First-principles data

* HgNbRh2 (I4/mmm): PBEsol density of states within about 0.2 eV of the Fermi level 0.424 states/eV per atom, mean Fermi velocity 5.644 10⁵ m/s, shear modulus (Hill average) 87.25 GPa, Young's modulus (Hill average) 232.1 GPa, elastic constant C11 287.1 GPa, elastic constant C12 185.6 GPa
* IrMnRhSn (Pmmm), keeping the MnCoIrSn lattice: MS-B86bl (remark: doubtful: it relaxed to a cell whose proportions differ from the given one's by over 8%) density of states within about 0.2 eV of the Fermi level 0.373 states/eV per atom, mean Fermi velocity 3.795 10⁵ m/s, spin polarisation near the Fermi level 28.20 %, largest spin moment on one atom 3.883 μB
* FeCo4Ge3 (P4/mmm): WC density of states within about 0.2 eV of the Fermi level 0.882 states/eV per atom, spin polarisation near the Fermi level -47.18 %, largest spin moment on one atom 2.780 μB
* delta1-MoN: LDA+SOC density of states within about 0.2 eV of the Fermi level 0.550 states/eV per atom, mean Fermi velocity 6.202 10⁵ m/s
* CoN (F-43m), -4.5% uniaxial strain along [110]: optB88-vdW density of states within about 0.2 eV of the Fermi level 0.733 states/eV per atom, mean Fermi velocity 4.785 10⁵ m/s, energy relative to the unstrained cell 9.984 meV/atom, uniaxial stress, positive in tension -7.277 GPa
* Ba4GeP (P4/mmm): r²SCAN density of states within about 0.2 eV of the Fermi level 0.629 states/eV per atom, Drude plasma energy (mean over directions) 1.990 eV, Drude plasma energy (in the basal plane) 2.009 eV, Drude plasma energy (along c) 1.952 eV, resistivity times mean free path, ρλ (mean over directions) 38.19 10⁻¹⁶ Ω m², resistivity times mean free path, ρλ (in the basal plane) 37.13 10⁻¹⁶ Ω m²
* HfZrTa2Ge2 (I4mm), +0.5% uniaxial strain along [110]: PBEsol density of states within about 0.2 eV of the Fermi level 0.461 states/eV per atom, energy relative to the unstrained cell 0.499 meV/atom, uniaxial stress, positive in tension 1.629 GPa
* AlLuSn (P-6m2): r²SCAN density of states within about 0.2 eV of the Fermi level 0.522 states/eV per atom
* YAg2Si2 (I4/mmm): r²SCAN density of states within about 0.2 eV of the Fermi level 0.195 states/eV per atom
* HfYZn4 (P4/mmm): HSE06 density of states within about 0.2 eV of the Fermi level 0.450 states/eV per atom
* Hf2OS (P6_3/mmc): HISS density of states within about 0.2 eV of the Fermi level 0.246 states/eV per atom
* TiMoC (R-3m), on the lattice of TiNbC: r²SCAN density of states within about 0.2 eV of the Fermi level 0.895 states/eV per atom, Drude plasma energy (mean over directions) 2.827 eV, Drude plasma energy (in the basal plane) 3.097 eV, Drude plasma energy (along c) 2.191 eV, resistivity times mean free path, ρλ (mean over directions) 14.41 10⁻¹⁶ Ω m², resistivity times mean free path, ρλ (in the basal plane) 12.52 10⁻¹⁶ Ω m²
* Ir3Nb (Pm-3m), +2.25% (001) biaxial strain, out-of-plane dimension fixed: TASK density of states within about 0.2 eV of the Fermi level 0.352 states/eV per atom, mean Fermi velocity 6.600 10⁵ m/s
* WMo2 (P-1), -1.5% biaxial strain in the (010) plane: MVS density of states within about 0.2 eV of the Fermi level 0.516 states/eV per atom
* SeSnTe3Zr (P3m1): r²SCAN+SOC density of states within about 0.2 eV of the Fermi level 0.510 states/eV per atom
* Ta3Nb5Pt2 (Amm2): LDA density of states within about 0.2 eV of the Fermi level 1.089 states/eV per atom
* hcp Au (P6_3/mmc), hcp (A3) input geometry: PBEsol density of states within about 0.2 eV of the Fermi level 0.298 states/eV per atom, mean Fermi velocity 12.89 10⁵ m/s, Drude plasma energy (mean over directions) 8.821 eV, Drude plasma energy (in the basal plane) 8.830 eV, Drude plasma energy (along c) 8.801 eV, resistivity times mean free path, ρλ (mean over directions) 8.297 10⁻¹⁶ Ω m² [expt.: Au (Fm-3m): plasma energy 9 eV, plasma energy 9 eV (approximate, Drude plasma energy)]
* ordered Sn0.5Ge0.5 (P6_3mc), -0.5% strain applied along the [0001] axis: mBEEF density of states within about 0.2 eV of the Fermi level 0.029 states/eV per atom
* In3NAs2 (P3m1), -1% biaxial strain in the (10-10) plane: SCAN density of states within about 0.2 eV of the Fermi level 0.104 states/eV per atom
* HfIr7 (Fm-3m): PBEsol density of states within about 0.2 eV of the Fermi level 0.732 states/eV per atom, shear modulus (Hill average) 204.0 GPa, Young's modulus (Hill average) 511.1 GPa, elastic constant C11 550.8 GPa, elastic constant C12 241.1 GPa, elastic constant C44 245.4 GPa
* BiTiZr (I4/mmm): r²SCAN density of states within about 0.2 eV of the Fermi level 1.049 states/eV per atom
* Ge2LaRhZn (I-4m2): HISS+SOC density of states within about 0.2 eV of the Fermi level 0.349 states/eV per atom
* CdLaAuGa (F-43m): MS-PBEl density of states within about 0.2 eV of the Fermi level 0.380 states/eV per atom
* C2NbSiW2 (Amm2): rev-vdW-DF2 density of states within about 0.2 eV of the Fermi level 0.426 states/eV per atom
* Au2Mo3Ti3 (R32): WC density of states within about 0.2 eV of the Fermi level 1.033 states/eV per atom
* Ba2Cr2OSe2F2 (I4/mmm): PBEsol (remark: not the ground state) density of states within about 0.2 eV of the Fermi level 0.350 states/eV per atom, spin polarisation near the Fermi level 61.14 %, shear modulus (Hill average) 32.82 GPa, Young's modulus (Hill average) 83.82 GPa, elastic constant C11 112.5 GPa, elastic constant C12 58.49 GPa
* MoRuIrO6 (P3m1), +1% biaxial strain in the (0001) plane: PBEsol density of states within about 0.2 eV of the Fermi level 0.274 states/eV per atom, spin polarisation near the Fermi level -1.66 %, largest spin moment on one atom 1.239 μB, energy relative to the unstrained cell 3.093 meV/atom, mean in-plane stress, positive in tension 5.181 GPa
* C2Hf3Sn2Zr (P3m1): r²SCAN density of states within about 0.2 eV of the Fermi level 0.354 states/eV per atom
* WP2 (C2/m): SCAN density of states within about 0.2 eV of the Fermi level 0.254 states/eV per atom
* Zr2Fe (Cmcm): r²SCAN density of states within about 0.2 eV of the Fermi level 0.875 states/eV per atom, spin polarisation near the Fermi level 2.35 %, largest spin moment on one atom 1.902 μB
* Ge2Ru3 (P-3m1): PBEsol density of states within about 0.2 eV of the Fermi level 1.214 states/eV per atom, Drude plasma energy (mean over directions) 6.276 eV, Drude plasma energy (in the basal plane) 6.620 eV, Drude plasma energy (along c) 5.524 eV, resistivity times mean free path, ρλ (mean over directions) 5.915 10⁻¹⁶ Ω m², resistivity times mean free path, ρλ (in the basal plane) 5.417 10⁻¹⁶ Ω m²
* Cu2CdGeSeTe3 (Cm), +1.5% biaxial strain in the (001) plane: PBEsol density of states within about 0.2 eV of the Fermi level 0.055 states/eV per atom, energy relative to the unstrained cell 2.229 meV/atom, mean in-plane stress, positive in tension 0.884 GPa